First-principles data

AgSbSe₂ (P4/mmm) was studied in r²SCAN, where its unit-cell parameter a equals 4.084 Å, its cell parameter along the c axis equals 5.639 Å, its mass per unit volume equals 6.843 g/cm³, its average nearest-neighbor distance ⟨d_NN⟩ equals 2.820 Å and its average distance from Se to its 6 nearest neighbors equals 2.865 Å. In experiments on AgSbSe2 (halite, Fm-3m), the density is 6.6 g/cm³.
ScAl₅N₆ (Cm) was studied in GGA-PBEsol, where its unit-cell parameter a equals 11.46 Å, its length of lattice vector b equals 3.173 Å and its cell parameter along the c axis equals 7.481 Å.
Within GGA-PBEsol, Zn3InGaO6 (R3m) is found to have a unit-cell parameter a of 3.288 Å and a cell parameter along the c axis of 41.37 Å.
LaIrSi-type BaPtAs was studied in GGA-PBEsol, where its unit-cell parameter a equals 6.718 Å, its mass per unit volume equals 8.925 g/cm³, its average nearest-neighbor distance ⟨d_NN⟩ equals 2.721 Å and its shortest interatomic contact equals 2.435 Å. Experiment gives BaPtAs (P213) a = 6.716 Å (SrSi2-type derivative).
A tin substitutional on antimony in SbFeO₃ (R3c) (substitution level 1/6) was studied in GGA-PBEsol, where its unit-cell parameter a equals 5.477 Å, its cell parameter along the c axis equals 13.68 Å, its average distance from the impurity site to the 3 nearest atoms equals 2.131 Å and its per-atom volume change ΔV/V_0 equals -2.606 %.
Sb substituting for Se (site 4 of 4) in Ga2SeS (P3m1) (1 in 12) was studied in PBE+D3(BJ), where its unit-cell parameter a equals 3.717 Å, its cell parameter along the c axis equals 30.98 Å, its average distance from the impurity site to the 3 nearest atoms equals 2.589 Å and its per-atom volume change ΔV/V_0 equals 0.076 %.
A strontium substitutional on calcium in Ca₂BiNbO₆ (Amm2) (substitution level 1/8) was studied in r²SCAN, where its unit-cell parameter a equals 7.461 Å, its length of lattice vector b equals 5.968 Å, its cell parameter along the c axis equals 9.475 Å, its average distance from the impurity site to the 5 nearest atoms equals 2.518 Å and its per-atom volume change ΔV/V_0 equals 0.402 %.
Within GGA-PBEsol, Pt₃Ge (C2/m) is found to have a unit-cell parameter a of 7.820 Å, a length of lattice vector b of 7.812 Å, a cell parameter along the c axis of 5.469 Å, a mass per unit volume of 18.19 g/cm³, an average nearest-neighbor distance ⟨d_NN⟩ of 2.491 Å and a β (conventional cell) of 134.0 deg.
NbW₂S₆ (Cm) was studied in r2SCAN+D3(BJ), where its unit-cell parameter a equals 16.82 Å, its length of lattice vector b equals 3.231 Å, its cell parameter along the c axis equals 6.338 Å, its mass per unit volume equals 6.592 g/cm³, its average nearest-neighbor distance ⟨d_NN⟩ equals 2.409 Å and its β (conventional cell) equals 107.2 deg.
AlI₃O₉ (P6₃) was studied in GGA-PBE, where its unit-cell parameter a equals 9.070 Å, its cell parameter along the c axis equals 5.416 Å, its mass per unit volume equals 4.748 g/cm³, its average nearest-neighbor distance ⟨d_NN⟩ equals 1.842 Å and its average distance from Al to its 6 nearest neighbors equals 1.929 Å.
MnPtSb (P4₂/mmc) was studied in GGA-PBEsol, where its unit-cell parameter a equals 4.263 Å and its cell parameter along the c axis equals 6.550 Å.
Within GGA-PBE, a fluorine substitutional on oxygen in MgZnO₂ (R-3m) (substitution level 1/14) is found to have a unit-cell parameter a of 3.070 Å, a cell parameter along the c axis of 15.00 Å, an average distance from the impurity site to the 6 nearest atoms of 2.291 Å and a per-atom volume change ΔV/V_0 of 3.106 %.
Within GGA-PBE, TaNbAl₆ (C2/m) is found to have a unit-cell parameter a of 9.427 Å, a length of lattice vector b of 3.857 Å, a cell parameter along the c axis of 7.713 Å, a mass per unit volume of 5.655 g/cm³, an average nearest-neighbor distance ⟨d_NN⟩ of 2.725 Å and a β (conventional cell) of 114.1 deg.
A silicon substitutional on aluminum (site 2 of 3) in In₂GaAl₃N₆ (P3m1) (substitution level 1/9) was studied in GGA-PBE, where its unit-cell parameter a equals 3.264 Å, its cell parameter along the c axis equals 16.31 Å, its average distance from the impurity site to the 4 nearest atoms equals 1.827 Å and its per-atom volume change ΔV/V_0 equals -0.135 %.
Within GGA-PBEsol, a sheet of CuTe is found to have a unit-cell parameter a of 3.183 Å, a length of lattice vector b of 3.963 Å and a separation of the outermost nuclei along the surface normal of 3.816 Å.
AuCrO2 (C2/m) was studied in DFT-LDA, where its unit-cell parameter a equals 4.898 Å, its length of lattice vector b equals 2.937 Å and its cell parameter along the c axis equals 6.372 Å.